crystal	space group	system	theory	remark	result
ordered GaTe0.5S0.5	P4/mmm	1 GPa	rSCAN	-	average DOS within approximately ±0.2 eV of the Fermi level 0.322 states/eV per atom; ⟨v_F⟩ 9.363 10⁵ m/s
Nb2RhIrBa2F2	P-4m2	constrained to the Ba2IrRhSb2F2 lattice	PBEsol	-	average DOS within approximately ±0.2 eV of the Fermi level 1.052 states/eV per atom
Ti2GaN	P63/mmc	+1.5% uniaxial strain along [0001]	r2SCAN+D3(BJ)	-	average DOS within approximately ±0.2 eV of the Fermi level 0.391 states/eV per atom; E(ε) − E(0) 2.280 meV per atom; uniaxial stress (+ tensile, − compressive) 3.885 GPa
Pb2CoSbO6	Fm-3m	-	mBEEF	-	average DOS within approximately ±0.2 eV of the Fermi level 0.512 states/eV per atom; DOS spin polarization near E_F -99.14 %; highest spin magnetic moment among all atomic sites 2.973 μB
Zn4Li5Ta	P4/mmm	-	r2SCAN	doubtful	average DOS within approximately ±0.2 eV of the Fermi level 0.447 states/eV per atom
Ag4Pd2Ti	C2/m	-	PBEsol	-	average DOS within approximately ±0.2 eV of the Fermi level 0.481 states/eV per atom
Cu3Ga	Fm-3m	on the lattice of Co3Ga	LDA	-	average DOS within approximately ±0.2 eV of the Fermi level 0.239 states/eV per atom; ⟨v_F⟩ 12.56 10⁵ m/s
In6ScMg	P4/mmm	-	r2SCAN	-	average DOS within approximately ±0.2 eV of the Fermi level 0.544 states/eV per atom